Calculations on B on Si's site next to Ga on Si's site in 4H-SiC [P63mc] (4H polytype, charge -1, spin 1/2, on the hexagonal site of Si and the hexagonal site of Si, about C1 symmetry, nucleus: C with 1 B at 1.82 Å and 3 Si at 1.88 to 1.89 Å, 2.72 Å from the atom with the most spin) with DD-PBE0 on HSE06 geometries yield an isotropic ¹³C hyperfine coupling a of 39.7 MHz, an axial ¹³C hyperfine coupling b (A∥ = a + 2b) of 11.4 MHz and a net spin on the atom (in its Voronoi cell) of 0.110 electrons. Calculations on substitutional palladium in cubic diamond (C) (charge -2, spin 1, about C3v symmetry, nucleus: C with 4 C at 1.52 to 1.55 Å, 3.93 Å from the atom with the most spin, mean of 6 alike) with PBEsol on HSE06 geometries yield an isotropic ¹³C hyperfine coupling a of 21.9 MHz, an axial ¹³C hyperfine coupling b (A∥ = a + 2b) of 1.48 MHz and a net spin on the atom (in its Voronoi cell) of 0.028 electrons.